Simulation summary

clean Cu(111) surface, reaction C2H2N3* + H2O → triazole + OH* at a full inhibitor layer of 1,2,4-triazole (bound by triazole → C2H2N3* + ½ H2; 5.4 per nm²), 1.48 nm² supercell, gas pressure 10 Pa / transition-state theory on rev-vdW-DF2//r2SCAN+rVV10 (remark: r2SCAN+rVV10 missed its lab check on layers' densities and losses; an upper limit; from a constrained structure, not a true saddle; with estimated vibrations) / log10 of the reaction probability per collision (250 °C): -3.3
clean Ru(0001) surface, reaction AlHMe2 → AlHMe* + Me* (AlHMe2 = hydridodimethylaluminium), 1.01 nm² supercell, gas pressure 10 Pa / transition-state theory on optB88-vdW//r2SCAN+rVV10 (remark: r2SCAN+rVV10 missed its lab check on sticking probabilities; an upper limit; no saddle was found) / log10 of the reaction probability per collision (250 °C): 0.0